At the DFT-r2SCAN level, HfZrNb₂N₄ (112̄0) in P3m1 (film 7.6 angstroms in thickness) shows a surface energy of 2.54 J/m2.